Compound & Case & Method & Remark & Result \\
\hline
low quartz (SiO$_2$) & interstitial Si, charge +1, spin 1/2, about C1 symmetry, nucleus: O with 2 Si at 1.59 to 1.60 Å, 3.29 Å from the atom with the most spin & r2SCAN on HSE06 geometries & the state is in doubt; in a test radical the isotropic part was over 25% off the all-electron value & isotropic hyperfine parameter a for ¹⁷O -23.2 MHz; A$_{dip}$(¹⁷O) (A∥ = A$_{iso}$ + 2A_dip) -4.66 MHz \\
w-AlN & Sn substituting for Al, charge +1, no free-carrier scattering, 1e20 defects/cm³, averaged over directions & PBEsol (partly with r2SCAN force constants) + T-matrix and Boltzmann transport & the same calculation in r2SCAN missed its lab check on dopants that give free carriers; the defect's scattering is probably a little low & lattice thermal conductivity at 300 K with defect scattering from force-constant changes only 251 W/(m·K) \\
La in place of Al at the 180° domain wall on (21-30) in wurtzite AlN & an IDB* with a kink every 2½ cells, whose step moves those kinks, charge 0, one defect per 82 Å² of wall & HSE06 on r2SCAN+rVV10 geometries & not checked against measurements & ΔE‡ of the domain-wall step through the defect, easier direction 0.727 eV; activation energy of the single wall step that crosses the defect, taken in the harder direction 0.795 eV; overall DW propagation barrier across the defect site (easier direction) 1.205 eV; highest overall energy barrier for domain-wall motion past the defect in the harder direction 1.238 eV; pristine-wall migration barrier for the same area of wall 1.011 eV \\
Si$_{28}$B$_6$P$_4$O$_{75}$ glass (a borophosphosilicate with Si, B and P in the atomic proportions 14:3:2) & reaction B-O + HCl → B-Cl + H-O of one molecule with one B-O bond, at one 1.38 Å bond picked as typical, with the attacked B bonded to 3 O, and the leaving O to 1 B and 1 P at an angle of 142° to the bond & PBE0-D3(BJ) on r2SCAN+rVV10 geometries & barely checked against measurements; the glass is a bond-switching model; probably about 0.2 eV too low, to judge by coupled cluster on molecules & transition state energy E$_{TS}$ (referenced to the free gas and pristine glass) 1.57 eV; reaction barrier measured from the molecule's most stable state beside the bond 1.72 eV \\
interfacial N at coincident Mo(110)/Ru(0001) & one solute atom per 1.05 nm², matched at 15:16 surface cells, rotated by 24.7°, Ru strained by 3% and 0.9% & PBEsol & the same calculation in r2SCAN missed its lab check; an idealized interface, with no sites tried inside the Ru & solute-induced change in the work of separation per solute atom in the Rice-Wang model, solute on the Mo side after fracture (negative = embrittling) -1.54 eV \\
pristine TiN(100) & reaction [C2H5S]* + Ru(tmm)(CO)3 → [C2H5S]Ru(tmm)(CO)2* + CO (Ru(tmm)(CO)3 = tricarbonyl(trimethylenemethane)ruthenium) at a full inhibitor layer of ethanethiol (bound by EtSH → C2H5S* + ½ H2; 5.0 per nm²), 1.78 nm² cell & rev-vdW-DF2//r2SCAN+rVV10 & not checked against measurements; an unconfirmed saddle; its electronic state is in doubt; other bonds change too & transition-state energy relative to the adsorbed state 2.23 eV \\
non-crystalline InGaZnO$_4$ carrying 6.9 OH per nm² of surface & C atom (bonded to 3 H and N; one of 2 alike) of intact adsorbed HNMe2, coverage 0.86 per nm² & HSE06 ΔSCF on r2SCAN+rVV10 geometries & its lab check passed, but had no case like this; one small patch, and a learned potential made the glass; the surface is metastable, as it has a lower form & C 1s XPS peak position on a binding-energy scale zeroed at the adsorbate-free surface's vacuum level and calibrated with one measured line 291.08 eV \\
unsupported 8-cation-layer (011) slab cleaved from ferroelectric o-ZrO$_2$ (Pca21) & polar axis c, with 1 × (O replaced by N on the positive face and H⁺ added on the negative face) per 38 Å² cell & HSE06 on r2SCAN+rVV10 geometries & not checked against measurements & γ$_{surf}$ (mean of both faces, relative to the crystal and free NH3 and H2O at 0 K) 1.68 J/m²; relative energy ΔE with the bulk m-phase (P21/c) and isolated NH$_3$ and H$_2$O at 0 K as reference states 557.1 meV per cation; energy of the parent bulk crystal relative to the bulk monoclinic (P21/c) phase 62.7 meV per cation \\
PH$_3$ on unpassivated, bare Ru(0001) & coverage 0.99 per nm², reacted: split into P (on Ru) and 3 × H (on Ru), 3 P-H bonds opened & rev-vdW-DF2 & the same calculation in r2SCAN+rVV10 missed its lab check; other products may be lower & energy of reactive adsorption from the gas phase, negative for exothermic adsorption -3.95 eV \\
F-doped β-Ga$_2$O$_3$ (C2/m, 5.56% of O sites substituted, 3.2×10²¹ cm⁻³) & periodic array of neutral dopants, site beside 3 Ga (1 of them tetrahedral), at the undoped r2SCAN lattice, site symmetry m, no spin-orbit coupling & LAK on r2SCAN geometries & the same calculation in HSE06 missed its lab check; another form is close in energy, and other methods may prefer it & calculated electron-induced band gap change in the pristine host (jellium model, equal carrier density) -0.023 eV; blue shift of the absorption edge of the undoped host at the same electron concentration in jellium 1.880 eV; optical mass of the pristine host at the same free-electron density with compensating jellium 0.585 m0; unscreened plasma frequency of the undoped host with the same number of electrons in a jellium background 2.73 eV \\
Mo (110), bare & tetrakis(tert-butoxo)hafnium adsorbed, 1.54 nm² cell & r2SCAN+rVV10 & - & adsorption-induced dipole moment per cell, positive if its positive end points away from the surface 1.34 e Å; Δφ on adsorption -1.61 eV; zero-point vibrational energy correction to E$_{ads}$ -0.08 eV; entropy of adsorption in the harmonic approximation at 250 °C and 1 bar -308 J/(mol K) \\
4-layer stack of H-MoTe2 in AbA BaB AcA CaC stacking & sites lettered from the bottom, anions in capitals & LDA & not checked against measurements & in-plane lattice parameter a constrained to the monolayer value 3.465 Å; electrostatic potential step Δφ across the slab (vacuum above minus below) -69.2 mV; out-of-plane 2D polarization (positive upward) -0.613 pC/m \\
gas-phase reaction ReI → Re + I & - & r2SCAN-D4//PBE0-D3(BJ) & a ground state's spin is unsure & bond dissociation energy at 298 K (as an enthalpy) 243.2 kJ/mol \\
the fourth transition state in the aqueous oxidation of the In-As bond of In(OH)2(H2O)-AsH2 (a cluster model of InAs) by H2O2 with H3O⁺ & 3 further explicit waters, etchant at 1 mol/L, its parts already together, multistep oxidation; at this point: In-As breaks & B3LYP-D4/C-PCM & the vibrations don't confirm a saddle & indium–arsenic separation along the bond to the leaving group 3.952 Å; modulus of the imaginary frequency ω$_i$ 28 cm^-1 \\
Zr(NMe2)4 adsorbed on hydroxylated rutile SnO2(110), with 4.7 terminal OH and 4.7 bridging OH per nm² & coverage 0.78 per nm², intact & r2SCAN+rVV10 & the gap nearly closes, so it's sensitive to the cell and method; at best metastable, as a reacted form is lower in r2SCAN+rVV10 & nonlocal vdW term of the adsorption energy -0.75 eV \\
Al(C$_2$H$_5$)F$_2$* → Al(C$_2$H$_5$)F* + F* on the Al-terminated Al$_3$Ta(110) surface & - & harmonic transition-state theory on optB88-vdW//rev-vdW-DF2 & the same calculation in rev-vdW-DF2 missed its lab check on barriers & log₁₀ of the forward rate constant k$_f$ (s⁻¹) at 200 °C 5.5; log₁₀ of the forward rate constant k$_f$ (s⁻¹) at 300 °C 7.0; log₁₀ of the forward rate constant k$_f$ (s⁻¹) at 400 °C 8.1; base-10 logarithm of the reactive sticking coefficient at 300 °C 0.0 \\